DFT results

Crystal; Case; Functional; Remark; max. interlayer shear stress τ_max leaving AbC AbC stacking order [MPa]
parallel MgCl2-on-HfS2 heterobilayer sliding from the AbC AbC to the AbC BcA configuration; stacking listed bottom to top, anions in uppercase, layers strained to a common in-plane lattice constant; DFT-LDA; not checked against measurements; 316
a parallel bilayer of CdI2-type ZnCl2 on HfS2 sliding from AbC AbC to AbC BcA stacking; sites lettered from the bottom, anions in capitals, strained to a common lattice; DFT-LDA; not checked against measurements; 348